Simulation summary

Task: estimate the PBEsol on HSE06 geometries result for a regular Si-Si bond with added H (charge -1; 0.5 Å into the Si from the interface; nearest its centre are Si at 0.7 Å, O at 1.2 Å and O at 1.9 Å) in a stack of Si(001)–SiO<sub>2</sub> interface model 3 (remark: atoms' shifts narrowly missed their lab check; one small model of the interface; the passivant doesn't stay bonded at the defect; the named bond stays whole, and another breaks).
Answer: initial-state Si 2p BE with the defect minus that without it, for one atom 6.4 Å from the defect center -0.53 eV